First-principles data

| compound | symmetry | system | functional | remark | result |
|---|---|---|---|---|---|
| B2 Ba2 Mn1 O6(010) | C2/m | film 8.0 angstroms in thickness | DFT-HSE06 | not the ground state | mean distance to the nearest neighbour 1.656 Å; distance between the film's outermost nuclei 7.644 Å; shortest distance between two atoms 1.345 Å |
| Gd1 I1 S1 | Pmmn | ultrathin sheet, 2-layer slab | rVV10 | - | mean distance to the nearest neighbour 2.867 Å; height between the outermost atoms 15.90 Å; mean spacing of the layers 9.088 Å |
| Al4 Ni3 Ru2 Ti1 | - | (110) slab, t ≈ 8 Å, outermost Al atoms replaced with Pt | DFT-PBEsol | - | mean distance to the nearest neighbour 2.455 Å; height between the outermost atoms 6.569 Å; distance from a replaced site to the nearest atom of the rest of the film 2.481 Å |
| Co3 Ga4 Mn1(110) | P4/mmm | film 3.9 angstroms in thickness | DFT-PBEsol | - | mean distance to the nearest neighbour 2.469 Å; distance between the film's outermost nuclei 2.504 Å; shortest distance between two atoms 2.430 Å |